SrGaAlTeSe3 [Aem2, No. 39] (constrained to the SrInAlTeSe3 lattice) was studied in DFT-r2SCAN, where its ⟨d_NN⟩ equals 2.588 Å and its Ga-site bond length averaged over the 4 nearest neighbours equals 2.528 Å.
TiTaCN [P31m, No. 157] (constrained to the VTaCN lattice) was studied in DFT-r2SCAN, where its ⟨d_NN⟩ equals 2.046 Å and its mean first-shell distance at the Ti site equals 2.090 Å.
Within DFT-r2SCAN, HfNi6Al [P-6m2, No. 187] (constrained to the HfNi6Sn lattice) is found to have a ⟨d_NN⟩ of 2.540 Å and an Al-site bond length averaged over the 12 nearest neighbours of 2.616 Å.
Within DFT-r2SCAN, AgCuCdSnTe4 [I-4] (on the lattice of AgCuZnSnTe4) is found to have a ⟨d_NN⟩ of 2.617 Å and a Cd-site bond length averaged over the 4 nearest neighbours of 2.801 Å.
Within DFT-r2SCAN, PtSeO4 [I-4] (on the lattice of PtSO4) is found to have a ⟨d_NN⟩ of 1.728 Å.
Ga5Al3P5As3 [P3m1, No. 156] (constrained to the In5Al3P5As3 lattice) was studied in DFT-r2SCAN, where its ⟨d_NN⟩ equals 2.507 Å and its Ga-site bond length averaged over the 4 nearest neighbours equals 2.518 Å.
Mg2Hg2SSeTe2 [Cmm2, No. 35] (constrained to the Cd2Hg2SSeTe2 lattice) was studied in DFT-r2SCAN, where its ⟨d_NN⟩ equals 2.647 Å and its Mg-site bond length averaged over the 4 nearest neighbours equals 2.694 Å.
Cs2H2S [I4/mmm, No. 139] (constrained to the Rb2H2S lattice) was studied in DFT-HSE06, where its ⟨d_NN⟩ equals 2.255 Å and its Cs-site bond length averaged over the 18 nearest neighbours equals 3.567 Å.
chalcopyrite AgAlSe2 (uniaxial ε_[100] = +2%, ε_⊥ = 0) was studied in DFT-r2SCAN, where its ⟨d_NN⟩ equals 2.479 Å, its minimum distance from Ag to its nearest neighbors equals 2.688 Å and its longest Ag bond length in the first coordination shell equals 2.690 Å.
BaSn2Te3 [P-3m1, No. 164] (constrained to the SrSn2Te3 lattice) was studied in DFT-r2SCAN, where its ⟨d_NN⟩ equals 3.220 Å and its Ba-site bond length averaged over the 6 nearest neighbours equals 3.411 Å.
CdSO4 [Cmcm, No. 63] (constrained to the MgSO4 lattice) was studied in DFT-r2SCAN, where its ⟨d_NN⟩ equals 1.571 Å and its Cd-site bond length averaged over the 6 nearest neighbours equals 2.182 Å.
Within HSE06+D3, LuHTeSe [Pm, No. 6] (constrained to the YHTeSe lattice) is found to have a ⟨d_NN⟩ of 2.237 Å and a mean first-shell distance at the Lu site of 3.031 Å.
AgAl4 [R-3m, No. 166] (uniaxial ε_[11-20] = +2%, ε_⊥ = 0) was studied in DFT-r2SCAN, where its ⟨d_NN⟩ equals 2.805 Å, its minimum distance from Ag to its nearest neighbors equals 2.810 Å and its longest Ag bond length in the first coordination shell equals 2.931 Å.
Within r²SCAN+rVV10, SnGe3S4 [Pm, No. 6] (under biaxial strain of +2.4% in the (001) plane, other dimensions fixed) is found to have a ⟨d_NN⟩ of 2.458 Å, a minimum distance from Sn to its nearest neighbors of 2.620 Å and a longest Sn bond length in the first coordination shell of 2.641 Å.
Within r²SCAN+D3(BJ), OBr2 [I41/amd, No. 141] (remark: doubtful: two programs disagree under rVV10) is found to have a ⟨d_NN⟩ of 1.882 Å and a mean first-shell distance at the Br site of 1.882 Å.
Within DFT-r2SCAN, MgCr2SnO6 [R3, No. 146] (constrained to the MnCr2SnO6 lattice) is found to have a ⟨d_NN⟩ of 2.006 Å and a Mg-site bond length averaged over the 6 nearest neighbours of 2.120 Å.
HfSn3SSe7 [P3m1, No. 156] (under biaxial strain of +2.4% in the (0001) plane, other dimensions fixed) was studied in r²SCAN+D3(BJ), where its ⟨d_NN⟩ equals 2.705 Å, its minimum distance from Hf to its nearest neighbors equals 2.697 Å and its longest Hf bond length in the first coordination shell equals 2.698 Å.
Li2SiSSe2 [Cmc21, No. 36] (constrained to the Li2GeSSe2 lattice) was studied in DFT-HSE06, where its ⟨d_NN⟩ equals 2.331 Å and its Si-site bond length averaged over the 4 nearest neighbours equals 2.227 Å.
Within DFT-r2SCAN, MgPbSn4Se6 [P2/m] (+3.6% shear strain between [001] and [010]) is found to have a ⟨d_NN⟩ of 2.876 Å, a minimum distance from Mg to its nearest neighbors of 2.790 Å and a longest Mg bond length in the first coordination shell of 2.965 Å.
Within DFT-r2SCAN, Sr2Si3Al [P-6m2, No. 187] (constrained to the Sr2Ga3Al lattice) is found to have a ⟨d_NN⟩ of 2.801 Å and a Si-site bond length averaged over the 3 nearest neighbours of 2.508 Å.
LaTiPt2Zn [I-4m2] (+2.25% biaxial strain in the (100) plane, other dimensions held) was studied in DFT-r2SCAN, where its ⟨d_NN⟩ equals 2.745 Å, its minimum distance from La to its nearest neighbors equals 3.232 Å and its longest La bond length in the first coordination shell equals 3.244 Å.
ReRh2 [Cmcm, No. 63] (under biaxial strain of +2% in the (010) plane, other dimensions fixed) was studied in DFT-r2SCAN, where its ⟨d_NN⟩ equals 2.688 Å, its minimum distance from Re to its nearest neighbors equals 2.690 Å and its longest Re bond length in the first coordination shell equals 2.757 Å.
Within DFT-r2SCAN, CaTlSbBr2Cl4 [C2] (+3% uniaxial strain along [001], other dimensions held) is found to have a ⟨d_NN⟩ of 2.780 Å, a minimum distance from Sb to its nearest neighbors of 2.668 Å and a longest Sb bond length in the first coordination shell of 2.827 Å.
ReAlGe [P4/nmm] (on the lattice of ReAlSi) was studied in DFT-r2SCAN, where its ⟨d_NN⟩ equals 2.576 Å and its Ge-site bond length averaged over the 10 nearest neighbours equals 2.628 Å.
RbKAu2Se2 [P-3m1, No. 164] (constrained to the RbKAg2Se2 lattice) was studied in DFT-r2SCAN, where its ⟨d_NN⟩ equals 2.933 Å and its Au-site bond length averaged over the 3 nearest neighbours equals 2.627 Å.
Within DFT-r2SCAN, Al4Ga [I4/m] (on the lattice of Al4Si) is found to have a ⟨d_NN⟩ of 2.778 Å and a Ga-site bond length averaged over the 12 nearest neighbours of 2.796 Å.
V2Te [P4/nmm, No. 129] (constrained to the Ta2Te lattice) was studied in r²SCAN+D3(BJ), where its ⟨d_NN⟩ equals 2.462 Å and its mean first-shell distance at the V site equals 2.921 Å.
Mg2AgGaTe4 [I-42m, No. 121] (uniaxial ε_[001] = +4.5%, ε_⊥ = 0) was studied in DFT-HSE06, where its ⟨d_NN⟩ equals 2.736 Å, its minimum distance from Mg to its nearest neighbors equals 2.837 Å and its longest Mg bond length in the first coordination shell equals 2.837 Å.
Within DFT-r2SCAN, CdBiSbTe [R3m, No. 160] (constrained to the CdInSbTe lattice) is found to have a ⟨d_NN⟩ of 2.780 Å and a Bi-site bond length averaged over the 4 nearest neighbours of 2.982 Å.
Within DFT-r2SCAN, Be3CdS2Se2 [R3m, No. 160] (constrained to the Be3ZnS2Se2 lattice) is found to have a ⟨d_NN⟩ of 2.141 Å and a Cd-site bond length averaged over the 4 nearest neighbours of 2.511 Å.
Sr2NBr [R3m, No. 160] (constrained to the Ca2NBr lattice) was studied in DFT-r2SCAN, where its ⟨d_NN⟩ equals 2.636 Å and its Sr-site bond length averaged over the 3 nearest neighbours equals 2.503 Å.
Be5Pt [F-43m, No. 216] (under biaxial strain of -3.6% in the (001) plane, other dimensions fixed) was studied in DFT-r2SCAN, where its ⟨d_NN⟩ equals 2.143 Å, its minimum distance from Be to its nearest neighbors equals 2.018 Å and its longest Be bond length in the first coordination shell equals 2.521 Å.